Within HSE06+D3(BJ), V3S3SeTe2 (space group Cm) (remark: doubtful: it includes the strain energy of another functional's geometry) is found to have a ΔEf of -0.83 eV atom⁻¹. Ba2N2Cl (space group C2/c) was studied in r2SCAN meta-GGA, where its ΔEf equals -1.44 eV atom⁻¹.